Computed values

cobalt aluminum germanide (Co<sub>4</sub>Al<sub>3</sub>Ge) in Pmmm, #47, Rh<sub>Co</sub> (next to 8 Al), 1 in 16 by PBEsol -> substitution energy -0.72 eV
intermetallic Sr<sub>2</sub>AuIn<sub>3</sub> in Cm, #8, (010) surface, 7.3 Å film by PBEsol -> electronic density of states near the Fermi level (within about 0.2 eV) 0.687 states/eV per atom